## CaPt4Ge2 in P42/mnm, (001) surface, 3.9 Å film
HSE06 results
remark: doubtful: it includes the strain energy of another functional's geometry
surface energy: 1.34 J/m2